DFT results

HSE run on tetragonal Au₂RhY (No. 119) finished: density of states within about 0.2 eV of the Fermi level = 0.281 states/eV per atom, mean Fermi velocity = 6.904 10⁵ m/s
r2SCAN+SOC run on Hf3S2Se3Te (Cm), sheet, 2 layers finished: ionization energy = 5.2 eV
GGA-PBEsol run on orthorhombic AlGaMgO₄ (No. 74) finished: formation energy = -2.7 eV per atom
HLE17 run on Al₂BiSb, slab cut parallel to the (110) plane, about 9 Å thick finished: ionization energy = 5.6 eV
GGA-PBEsol run on tetragonal GeMg₂O₈Zn₄ (No. 139) finished: bulk modulus = 158 GPa
r2SCAN+rVV10 run on trigonal Ge₉SiSn₂ (No. 156), In(Ge) center (site 7 of 9), 1 in 36 (remark: doubtful) finished: substitution energy = 0.4 eV
r²SCAN run on trigonal ordered Mg₀.₅Zn₀.₅Se (No. 156), Sb(Se) center (next to 1 Mg and 3 Zn), 1 in 18 finished: net spin moment of the cell = 0.998 μB, largest spin moment on one atom = 0.225 μB
rSCAN run on tin(IV) sulfide, two-dimensional (2D) nanosheet finished: electron affinity = 5.2 eV